First-principles data

Within harmonic transition-state theory on r2SCAN+rVV10//rev-vdW-DF2, the reaction cyclo[C(CHCH3)CHCHCHCH]* + O* → cyclo[C(CHCH2)CHCHCHCH]* + OH* on Mo(110) (remark: the same calculation in rev-vdW-DF2 missed its lab check on barriers) is found to have a log10 of the forward reaction rate per site in s⁻¹ at unit coverages and 200 °C of 1.8, a log10 of the forward reaction rate per site in s⁻¹ at unit coverages and 300 °C of 3.7, a log10 of the forward reaction rate per site in s⁻¹ at unit coverages and 400 °C of 5.1 and a log10 of the reverse rate constant in s⁻¹ at 300 °C, per site at unit coverages of 6.7.
Within HSE06, the C_O defect in wurtzite ZnO (charge +1, spin 3/2, about C3v symmetry, nucleus: Zn with 4 O at 1.96 to 1.98 Å, 3.8 Å from the atom with the most spin, mean of 3 alike) (remark: this charge is never the stable one; the isotropic part lacks core polarization) is found to have a zinc-67 hyperfine interaction along the principal axis of weakest coupling of -0.60 MHz, a principal component of A(⁶⁷Zn) with the second-largest absolute value of -0.79 MHz and a ⁶⁷Zn HFC tensor eigenvalue of greatest magnitude of -0.80 MHz.
a pseudomorphic Ni film on the bare TiN(100) surface was studied in r2SCAN+rVV10, where its lattice mismatch strain with respect to the film's own fcc (100) (positive for a film in tension) equals 21.9 % and its biaxial strain ε vs. bcc (100) at equal volume per atom (tensile > 0) equals 8.6 %.
Cl atom transfer from adsorbed SiH2Cl2 to the Si-terminated CoSi2(111) surface, leaving SiH2Cl* was studied in rev-vdW-DF2 (remark: this method missed its lab check), where its energy barrier for the surface reaction from the adsorbed initial state equals 0.79 eV and its saddle-point energy with respect to the gaseous reactant equals 0.44 eV.
Within LAK + Boltzmann transport with a constant mean free path, CaNi4B in P6/mmm, #191 (r2SCAN-optimized geometry) (remark: the same calculation in r2SCAN missed its lab check) is found to have an ordinary R_H at 295 K (H ∥ a, low-field limit, negative if electron-like) of -2.65 ×10⁻¹⁰ m³/C, a low-field ordinary Hall coefficient R_H at 295 K for B ∥ c of 5.78 ×10⁻¹⁰ m³/C and an ordinary ⟨R_H⟩ (295 K, B → 0, orientation average) of 0.160 ×10⁻¹⁰ m³/C.
Within PBEsol, a single Ru adatom on the Cu(111) surface alloy with 25 at.% Au in the outermost layer (remark: the same calculation in r2SCAN+rVV10 missed its lab check on metal adatoms; the added element's arrangement is assumed) is found to have an E_b of the adatom relative to the free atom (negative = bound) of -3.880 eV.
Within optB88-vdW//rev-vdW-DF2, TiBr4(ads) on TiSi2(111) (C54 phase, Si termination) with a precoverage of 8.8 Si/nm² (surface cell area 1.36 nm²) (remark: the same calculation in rev-vdW-DF2 missed its lab check on clean surfaces; an adsorbed state may be short-lived) is found to have a ΔE_ads relative to the clean surface (positive = weaker adsorption) of 0.18 eV.
Within RPBE//rev-vdW-DF2, the decomposition of chemisorbed or physisorbed CH3CH to surface-bound CH2CH and H on Al/Ir-terminated IrAl(110) (remark: not checked against measurements) is found to have a ΔE_r (each adsorbed species calculated separately) of -0.34 eV.
H interstitial defect in amorphous Ga2O3 (number of atoms: 180, sample index: 8, Fermi level: CBM, reference: ½H2) was studied in HSE06 (relaxed in HSE06) (remark: a learned potential made the glass; the activation energy is too high, to judge by measurements), where its combined formation (lowest) and long-range migration energy, E_f + E_b, in the +1 charge state equals 1.31 eV.
Within TASK, Al0.25Ga0.75As coherently strained to GaAs(001) (the stack's interface 1) (remark: the alloy is an ordered stand-in; the same calculation in HSE06 missed its lab check) is found to have a valence band offset (VBM of GaAs less that of Al0.25Ga0.75As) of 0.16 eV.
Within transition-state theory on HSE06-D3(BJ)//r2SCAN+rVV10, dicarbonyl(cyclopentadienyl)cobalt adsorbed on methylated amorphous SiO2 (a model of SiOCH), with 2.8 Si-CH3 and 1.4 OH per nm² (1.45 nm² cell, gas at 10 Pa) (remark: not checked against measurements; one patch of a glass that a learned potential made; the slab may have a lower form) is found to have a base-10 logarithm of the equilibrium fractional coverage of the intact adsorbate at 250 °C, without reactions of -6.6.
Within r2SCAN, a Zn atom (bonded to 4 O; 3.97 Å from the defect) at an O vacancy holding one H (charge +1; as H on metal; the missing O was bonded to 1 In, 1 Ga and 2 Zn; nearest metals Ga at 2.0 Å, Zn at 2.2 Å, Zn at 2.4 Å, In at 3.0 Å and Ga at 3.1 Å) in InGaZnO4 in the amorphous state (remark: such values missed their lab check; a learned potential made the glass; the sign means little, as η is near 1) is found to have a ⁶⁷Zn C_Q of 18.3 MHz and a quadrupole asymmetry parameter η of 0.91.
Interstitial Ti at the 90° Shockley partial in Si in Fd-3m (Burgers vector 1/6⟨112⟩, line along ⟨110⟩, glide plane (111), core structure: glide set, with the double-period reconstruction, one defect per 15.4 Å of line) was studied in HSE06 on r2SCAN geometries (remark: the same calculation in r2SCAN missed its lab check), where its segregation energy to the dislocation for charge state +1, sign chosen so that positive means attraction equals 0.42 eV.
The O_F defect in α-AlF3 (growth conditions chosen to minimise the dopant's formation energy, chemical potentials of -1.1 eV (O) and -2.96 eV (F) referenced to the elements) was studied in r2SCAN with HSE06 band edges (remark: not checked against measurements), where its E_form at the VBM (q = +1) equals 0.03 eV, its E_form at the VBM (q = 0) equals 1.93 eV, its E_form at the VBM (q = -1) equals 7.16 eV and its ΔH_f (E_F = E_VBM + E_g/2) equals 1.90 eV.
Within HSE06, a nearest-neighbor N_O–H_i pair in baddeleyite-type HfO2 (lowest-energy structure taken separately for each charge) (remark: the pair may not be bound; its two charges lie on unlike sites or axes; it may have changed its form; not checked against measurements) is found to have a Fermi level above E_V at which the stable charge state changes between 0 and -2, with -2% biaxial strain in the (001) plane of 4.639 eV.
Within r2SCAN+rVV10, a full inhibitor layer of phenol (bound by phenol → C6H5O* + ½ H2) on clean ruthenium (0001) surface (grafting density 2.5 molecules/nm², 1.57 nm² simulation cell) is found to have a work function Φ of 3.78 eV.
Within HSE06 on r2SCAN geometries, an In atom (neighbours O at 2.16, 2.20, 2.24, 2.24 and 2.28 Å; H at 1.91 Å; nearest metal Zn at 3.28 Å; 1.91 Å from the defect) at an O vacancy holding two H (charge +1; as two H on metals; the missing O was bonded to 2 In and 2 Zn; nearest metals Zn at 2.1 Å, In at 2.3 Å, In at 2.5 Å, In at 3.0 Å and Zn at 3.3 Å) in amorphous In-Zn oxide (In:Zn = 2:1) (remark: a learned potential made the glass; the structure isn't a minimum in HSE06; this form is never the stable one in HSE06) is found to have a l = 0 component of the spin population in the atom's PAW augmentation sphere of -0.008 electrons, a p component of the local spin magnetization in the PAW sphere of 0.002 electrons and a n_d↑ − n_d↓ in the atom's PAW sphere of 0.012 electrons.
Within HSE06-D3(BJ) on r2SCAN+rVV10 geometries, 1L-WS2 on 1L-MoS2 (R-type, AbA CaC) (sites labeled bottom to top, uppercase for anions and lowercase for cations, strained to the same lattice parameter) (remark: not checked against measurements) is found to have an electrostatic potential difference (vacuum above minus vacuum below) of 72.8 mV.
Within r2SCAN-D4//ωB97X-D3(BJ), the gas-phase dissociative electron attachment e⁻ + CHFClI → CFClI + H⁻ (remark: not checked against measurements) is found to have a reaction threshold energy from thermochemistry at 0 K of 3.13 eV.
gaseous In(SiH3)2 (name: bis(silyl)indium) was studied in ωB97M-V//ωB97X-D3(BJ), where its √⟨r²⟩ of the excess-electron orbital at the anion's equilibrium structure equals 2.4 Å.
Within r2SCAN, an O atom (bonded to 2 In, 1 Ga and 1 Zn at 1.96 to 2.26 Å) in amorphous In-Ga-Zn oxide (In:Ga:Zn = 3:1:2) (defect-free, quenched sample 6) (remark: such values missed their lab check; a learned potential made the glass) is found to have a C_Q(¹⁷O) of -2.08 MHz and a quadrupole asymmetry parameter η of 0.53.
Within HISS, the Nb_Ge defect in diamond-cubic Ge in Fd-3m, #227 (net spin moment: 1 μB for charge 0, 2 μB for charge -1) is found to have a mass-weighted atomic displacement between the relaxed 0 and -1 charge states of 1.02 amu^½ Å and a peak atomic displacement for the 0/-1 charge-state pair of 0.03 Å.
the gas-phase reaction Hf2I8 → 2 HfI4 was studied in ωB97M(2)//PBE0-D3(BJ) (remark: not checked against measurements), where its ΔH_diss at 298 K equals 32.9 kJ mol⁻¹.
The reaction O-H* + SiH3Cl → O-SiH3* + HCl on amorphous Si2N2O with 1.7 NH2, 3.4 OH and 3.4 NH per nm² (1.18 nm² cell) was studied in ωB97M-V//r2SCAN+rVV10 (remark: r2SCAN+rVV10 missed its lab check on barriers; its edge-sharing tetrahedra may be unusually reactive; one patch of a glass that a learned potential made; the slab has a lower form), where its E_a from the adsorbed state equals 0.68 eV and its ΔE_TS (vs. separated reactants) equals 0.19 eV.